Simulation summary

r2SCAN+rVV10 gives Sc₂Zn₂S₅ (P2₁/c) a crystal density of 3.58 g/cc, an energy above the lowest-energy combination of other phases of 93 meV/atom and a cohesion energy of 4.59 eV per atom.
r2SCAN predicts that Ga₃CrV₅N₃ (P3m1) has a crystal density of 6.48 g/cc, an energy above the lowest-energy combination of other phases of 54 meV/atom, a cohesion energy of 4.92 eV per atom and a density of states at the Fermi energy of 0.54 per eV per atom.
r2SCAN predicts that Mn₅Sc₂ (C2) has a crystal density of 5.13 g/cc, an energy above the lowest-energy combination of other phases of 19 meV/atom, a cohesion energy of 3.56 eV per atom and a density of states at the Fermi energy of 0.54 per eV per atom.
r2SCAN+rVV10 predicts that Au2SnMoS6 (P1) has a crystal density of 5.93 g/cc, an energy above the lowest-energy combination of other phases of 41 meV/atom and a cohesion energy of 4.00 eV per atom.
r2SCAN gives NaLaTaMoO6 (P21) a crystal density of 7.02 g/cc, an energy above the lowest-energy combination of other phases of 43 meV/atom and a cohesion energy of 6.42 eV per atom.
r2SCAN+rVV10 predicts that SnInSiSb (P1) has a crystal density of 5.14 g/cc, an energy above the lowest-energy combination of other phases of 67 meV/atom, a cohesion energy of 3.46 eV per atom and a density of states at the Fermi energy of 0.02 per eV per atom.
r2SCAN gives Sc5C2 (R-3m) a crystal density of 3.07 g/cc, an energy above the lowest-energy combination of other phases of 106 meV/atom, a cohesion energy of 5.44 eV per atom and a density of states at the Fermi energy of 0.68 per eV per atom.
r2SCAN+rVV10 predicts that GeWTe₃ (P1̄) has a crystal density of 7.57 g/cc, an energy above the lowest-energy combination of other phases of 15 meV/atom, a cohesion energy of 4.08 eV per atom and a density of states at the Fermi energy of 0.09 per eV per atom.